Computed values

The reaction Ga(C2H5)3(g) → Ga(C2H5)2* + C2H5* (dissociative adsorption; Ga(C2H5)2 goes to the N rest atom and C2H5 to the Al adatom) at an adatom and the nearest rest atom (bare Al and bare N) on clean AlN(000-1) surface with aluminum adatoms in a (2×2) arrangement (1.00 nm² surface cell) was studied in ωB97M-V//r2SCAN+rVV10 (remark: r2SCAN+rVV10 missed its lab check on barriers), where its activation barrier relative to the adsorbed state equals 0.08 eV, its TS energy vs. separated reactants equals -3.05 eV and its reverse barrier equals 1.13 eV.
An O atom (bonded to 4 Zn; 3.45 Å from the defect) at an O vacancy (charge +2; the missing O was bonded to 4 Zn; nearest metals Zn at 2.3 Å, Zn at 2.7 Å, Zn at 2.8 Å, Zn at 3.4 Å and Zn at 3.7 Å) in a-Ga-Zn-O (cation ratio Ga:Zn = 1:5) was studied in HSE06 on r2SCAN geometries (remark: such values missed their lab check; a learned potential made the glass; the sign means little, as η is near 1), where its ¹⁷O C_Q equals -2.09 MHz.
the reaction Ru(CH2CHCHCH2)(PhEt)* → Ru(CH2CHCHCH2)* + PhEt* on Ru(0001) precovered with 7.5 NH per nm² (1.59 nm² cell, PhEt: ethylbenzene) was studied in RPBE//rev-vdW-DF2 (remark: the saddle is mainly another motion than the bond's breaking; the reactant is unbound in this method, so this means little), where its E_a from the adsorbed reactant equals 0.55 eV.
MgCp2 adsorbed on bare α-quartz SiO2(0001), closed by siloxane bridges (not dissociated, surface concentration 0.70E14 cm-2) was studied in r2SCAN+rVV10 (remark: not checked against measurements), where its ΔE_ads (negative means binding) equals -0.44 eV.
Within r2SCAN, a polar-face SiO2/4H-SiC structure with one C atom near the interface replaced by Si (interface 2: SiO2 on the (000-1) C-polar face of 4H-SiC, site 3.0 Å into the 4H-SiC, 4 Si neighbours) (remark: one site in one model; one charge is only metastable; the same calculation in HSE06 missed its lab check) is found to have a thermodynamic charge-state transition energy (0/-1) measured from the valence band top of 4H-SiC of 2.89 eV, a thermodynamic charge-state transition energy (0/-2) measured from the valence band top of 4H-SiC of 2.76 eV and a thermodynamic charge-state transition energy (-1/-2) measured from the valence band top of 4H-SiC of 2.62 eV.
Within DLPNO-CCSD(T)/CBS//B3LYP-D4 plus ωB97M-V/SMD solvation, neutral aqueous hydrolysis of the Si–O linkage in a Si(NH2)(OH)2-OSiH3 cluster representing silicon oxynitride (extra explicit H2O: 3, medium: pure water, mechanism: associative) (remark: this method missed its lab check; the change with temperature is unreliable; probably overstates the barrier, as another protonated group would leave first) is found to have a log10 k (Eyring, per bond, k in s⁻¹, 80 °C, pure water) of 1.4 and a log10 k (Eyring, per bond, k in s⁻¹, 160 °C, pure water) of 1.9.
Within PBE0-D3(BJ)//ωB97X-D3(BJ), the gas-phase dissociative electron attachment e⁻ + BH2Et → BH2 + C2H5⁻ (remark: not checked against measurements) is found to have a thermochemical threshold at 0 K of 4.62 eV.
Within r2SCAN on r2SCAN+rVV10 geometries, a C atom (bonded to H and 2 C; one of 2 alike) of intact adsorbed Pt(MeCp)Me3 on pristine RuAl (110) facet (surface concentration Γ = 1.00 nm⁻²) (remark: partly dissociated, with a bond stretched by over 18%; at best metastable, as a reacted form is lower) is found to have a Bader charge on C in the ground state of -0.06 e, a final-state partial charge on C from Bader analysis, including the charge of the core hole of -1.25 e, a number of electrons gained by the adsorbate on core-hole formation from Bader analysis, which overestimates the charge transfer of 0.78 and a spread of the C 1s initial-state shifts across like atoms (highest minus lowest) of 0.13 eV.
Within r2SCAN, lanthanum- and cerium-doped Pca2_1 Hf0.5Zr0.5O2 with the two dopants on 12.5% and 6.25% of the cation sites respectively and 3.12% of the O sites vacant for charge compensation (cell and ions relaxed to zero stress, single Hf13Zr13La4Ce2O62 SQS cell, single-domain state, 1 along the long axis, 3 along P measured from the fluorite phase) (remark: not checked against measurements; the polar phase is strongly distorted) is found to have a piezoelectric stress constant e33 of -0.69 C/m2, a piezoelectric stress constant e31 of -0.86 C/m2, a piezoelectric stress constant e32 of -0.90 C/m2, a piezoelectric stress constant e15 of 0.09 C/m2 and a piezoelectric stress constant e24 of 0.45 C/m2.
Within r2SCAN+rVV10, one H2 molecule in organosilicate glass (SiCOH) with CH3/Si = 1/3 (Si30C10O55H30 model) (at one cell's bottleneck, in a ring of 11 Si and 11 O atoms, centred 1.76 Å from the nearest atom of the undisturbed glass, closest contact H to H 2.01 Å, at the transition state) (remark: the glass is a bond-switching model) is found to have a highest harmonic frequency of the guest (host atoms fixed) of 4450 cm^-1, a guest harm. vib. freq. (2nd highest, glass fixed) of 670 cm^-1, a 3rd highest harmonic frequency from the guest-only partial Hessian of 380 cm^-1, a 4th highest harmonic vibrational wavenumber of the guest in the rigid glass of 260 cm^-1 and a 5th highest harmonic vibrational wavenumber of the guest in the rigid glass of 120 cm^-1.
Within scalar-relativistic LDA, a free pair of neutral calcium and niobium atoms (lowest-energy spin-unrestricted solution found) (remark: unlike r2SCAN's) is found to have a N↑ − N↓ at 0.25 Å separation of 1 and a N↑ − N↓ at 1.8 Å separation of 1.
Within RPBE//rev-vdW-DF2, ring ligand loss from adsorbed Ta(cyclo[CCHCHCHCH])(CO)4 to give Ta(CO)4* and cyclo[CCHCHCHCH]* on the Al termination of Al3Ta(110) is found to have an E_a from the adsorbed reactant of 0.15 eV.
P on O's site in monoclinic HfO2 [P21/c] (on the O site with 4 Hf neighbours at a mean 2.20 Å, net spin 0 μB at charge +3 and 1 μB at charge +2, in a metastable form at charge +2) was studied in HISS (remark: it has rearranged away from the named sites; one charge is never the lowest (negative U); such values missed their lab check), where its reorganization energy in charge state +3, from the optimized geometry of charge state +2 equals 1.27 eV, its Huang–Rhys factor in charge state +3, starting from the geometry of charge state +2 equals 42, its effective phonon energy at charge +3, +3/+2 configuration coordinate equals 26 meV, its reorganization energy in charge state +2, from the optimized geometry of charge state +3 equals 1.12 eV, its Huang–Rhys factor in charge state +2, starting from the geometry of charge state +3 equals 35 and its effective phonon energy at charge +2, +3/+2 configuration coordinate equals 27 meV.
Within scalar-relativistic CCSD(T), a free pair of neutral sulfur and iridium atoms (state: lowest found, energy reference: free atoms) (remark: not checked against measurements) is found to have a V(r = 0.45 Å) of 2373.5 eV, a V(r = 0.5 Å) of 1709.1 eV, a V(r = 0.6 Å) of 945.0 eV, a V(r = 0.7 Å) of 558.5 eV, a V(r = 0.8 Å) of 339.3 eV and a V(r = 0.9 Å) of 206.6 eV.
Within r2SCAN+rVV10, lone sodium adatom on suspended monolayer graphene with a single C vacancy whose 3 bordering atoms are all nitrogen substitutionals (adsorption geometry, 71-atom sheet under periodic boundary conditions) is found to have a work function of the atom-bearing side of 3.50 eV.
a free-standing (010) film of 2 cation layers cut from monoclinic (P21/c) Hf0.5Zr0.5O2 (Hf and Zr in alternate planes, bare) was studied in r2SCAN+rVV10 (remark: not checked against measurements; it may have no barrier to the lower form; only metastable; the k-mesh can miss a band edge), where its ionisation energy on the higher-vacuum-level side equals 7.53 eV, its IE (lower-E_vac face) equals 7.27 eV, its electron affinity E_ea of the termination with the higher vacuum energy equals 3.89 eV, its lower-vacuum-level-side electron affinity equals 3.63 eV and its calculated bandgap (counting any surface states) equals 3.64 eV.